DFT results

Within PBEsol, tetragonal Ge5Si [I-4m2, tetragonal] ((001)-plane biaxial strain: +1.6%) is found to have an energy relative to the unstrained cell of 4.595 meV/atom and a mean in-plane stress, positive in tension of 2.019 GPa.